Computed values

the aqueous equilibrium [TeOF5]⁻ + HF ⇌ [TeF6(OH)]⁻ / r2SCAN-D4/SMD//B3LYP-D4 with no outer waters (remark: not checked against measurements, and ωB97M-V/SMD's mean absolute error on binding constants is 8.1 log units) / log_10 K (25 °C) -9.4
the reaction Si3H8* + Cl* → SiH3SiH2SiH2* + HCl* on Co/Si-terminated CoSi(100) / RPBE//rev-vdW-DF2 (remark: an adsorbate has partly split) / E_a relative to separately adsorbed reactants 1.20 eV
Mo [Im-3m], free-standing 0.63 nm thick (100) film, 4 atomic layers, with 10.1 F atoms/nm² adsorbed in an ordered layer on the top face / r²SCAN (remark: this method missed its lab check on elements' work functions) / average work function of the top and bottom surfaces 4.63 eV
CN adlayer on the Hf/N-terminated HfN(100) surface, 1.03 nm² surface supercell / r2SCAN+rVV10//rev-vdW-DF2 (remark: not checked against measurements) / average formation energy per adsorbate at a coverage of 8.8 nm⁻², relative to gas-phase CH4, NH3 and H2 2.25 eV / average formation energy per adsorbate at a coverage of 11.7 nm⁻², relative to gas-phase CH4, NH3 and H2 2.86 eV